formula, system, method, remark, "infrared intensity (per cell, summed over both in-plane directions) [km/mol]"
hydroxylated (101) face of α-cristobalite SiO2 with 4.9 OH nm⁻² present as single silanols, "band of the torsion of OH bonded to Si (mixed with the bend of OH bonded to Hf; the lower in wavenumber of 2 such; one mode per cell) at the reacting site after the step Hf-O-H* + InMe3 → Hf-O-InMe2* + CH4 (earlier: HfCl4 binds at O-H and loses Cl as HCl, then H2O replaces the grafted group's Cl with OH, releasing HCl (three times)), 1.6 nm² cell", DFT-PBEsol, "not checked against measurements; noisy force constants; the product may have lower forms; rough, from few k-points", 150